First-principles data

| Compound | Symmetry | System | Theory | Remark | Result |
|---|---|---|---|---|---|
| Y$_2$AuAg$_3$ | P4mm | - | r²SCAN+SOC | - | density of electronic states g(E) within roughly 0.4 eV on either side of the Fermi level 0.341 states/eV per atom |
| UNCl (uranium nitride chloride) | P4/nmm | O atom occupying a N lattice site (ON), substituted fraction x = 1/8 | PBEsol | doubtful | density of electronic states g(E) within roughly 0.4 eV on either side of the Fermi level 1.664 states/eV per atom; DOS spin polarization near E$_F$ 94.71 % |